With DFT (r2SCAN), we obtain for interstitial H near the interface of amorphous Al2O3 on amorphous SiO2 (4.3 Å into the amorphous SiO2 from interface 2, bonded to 1 O at charge +1, bonded to 1 Si at charge -1) (remark: one site in one model; a metastable level in HSE06; its rebonding leaves an atom further out short of a bond; the H stays a proton, with its electrons on the stack's own atoms; its depth differs with its charge; the same calculation in HSE06 missed its lab check) a +1/0 CTL referenced to the VBM of amorphous Al2O3 of 3.76 eV.
With hybrid DFT (HSE06), we obtain for H_i near the a-ZrO2/a-Al2O3 interface (0.3 Å from interface 2 in a-Al2O3, bonded to 1 O for q = +1 and to 2 Zr for q = -1) (remark: one site in one model; a metastable level; the H stays a proton, with its electrons on the stack's own atoms; this method missed its lab check) a 0/-1 CTL referenced to the VBM of amorphous Al2O3 of 2.03 eV and a depth of the (0/-1) defect level below the conduction band edge of amorphous Al2O3 of 3.41 eV.
With hybrid DFT (HSE06), we obtain for an As vacancy near the interface of Al2O3 on cation-terminated In0.5Ga0.5As(001) (7.9 Å into the In0.5Ga0.5As from interface 1, the upper cation-terminated (001) face of In0.5Ga0.5As against Al2O3, at a site bonded to 2 Ga + 2 In) (remark: one site in one model; one charge is only metastable; the defect moves or rebonds away from this site; not converged with the cell's size; this method missed its lab check) a -2/-3 CTL referenced to the VBM of amorphous Al2O3 of 3.39 eV and a depth of the (-2/-3) defect level below the conduction band edge of amorphous Al2O3 of 2.05 eV.
Calculations on an interface-adjacent O interstitial in the Al2O3/Al0.25Ga0.75N(0001) heterostructure (3.8 Å on the Al2O3 side of interface 1 (Ga-face Al0.25Ga0.75N(0001)/a-Al2O3), bonded to 2 Al + 1 O at charge 0 and to 3 Al at charge -2) with hybrid DFT (HSE06) (remark: one site in one model; a metastable level; this method missed its lab check) yield a -1/-2 CTL referenced to the VBM of amorphous Al2O3 of 1.93 eV and a depth of the (-1/-2) defect level below the conduction band edge of amorphous Al2O3 of 3.51 eV.